{"formula": "rhombohedral Ag2 Nb1 O6 Ta1", "sg": "R-3, rhombohedral", "case": "in the unit cell of Na2TaNbO6", "xc": "HSE06@PBE", "calculated band-gap energy [eV]": 3.47}